Computed values

Formula & Symmetry & System & Functional & Seebeck coefficient at 900 K (doping 1e+18 per cm³) [μV/K] & Seebeck coefficient at 900 K (doping 1e+19 per cm³) [μV/K] & Seebeck coefficient at 900 K (doping 1e+20 per cm³) [μV/K] & Seebeck coefficient at 900 K (doping 1e+21 per cm³) [μV/K] \\
\hline
ScGaAl$_2$O$_6$ & C2/c & hole transport & HSE06 with spin–orbit coupling & 796 & 598 & 400 & 202 \\